Computed values

transition state of the gas-phase protolysis Ta(N(CH3)2)5 + N2H4 → Ta(N(CH3)2)4(NH2NH) + HN(CH3)2, singlet path
functional: ωB97X-D3(BJ)
r(Ta–N) for the bond being broken: 2.29 angstrom
Mayer bond order of the breaking Ta–N bond: 0.53
r(H–N) for the bond being broken: 1.27 angstrom
Mayer bond order of the breaking H–N bond: 0.49
incipient Ta–N bond distance: 2.27 angstrom
Mayer bond order of the developing tantalum–nitrogen bond: 0.68

product complex of the gas-phase protolysis Ta(N(CH3)2)5 + HCOOH → Ta(N(CH3)2)4(HCOO) + HN(CH3)2, singlet
functional: ωB97X-D3(BJ)
length of the Ta–N bond that is cleaved in the reaction: 2.44 angstrom
Mayer bond order of the Ta–N bond broken in the reaction: 0.34
length of the H–O bond that is cleaved in the reaction: 1.87 angstrom
Mayer bond order of the H–O bond broken in the reaction: 0.11
Ta–O separation for the bond created by the reaction: 2.10 angstrom
MBO(Ta–O) for the bond formed during the reaction: 0.63

the gas-phase protolysis Ta((CH3)3CN)(N(CH3)2)3 + (CH3)2NNH2 → Ta(CH3N(CH3)NH)((CH3)3CN)(N(CH3)2)2 + HN(CH3)2
functional: ωB97X-D3(BJ)
d(Ta–N) of the new bond in the first product: 2.00 angstrom
Ta-N Mayer BO (bond formed, product 1): 1.17
charge on Ta in the first product from Hirshfeld population analysis: 0.64 e
H-N distance (new bond, second product): 1.01 angstrom
Mayer bond order (MBO) of the newly formed H–N bond in the second product: 0.98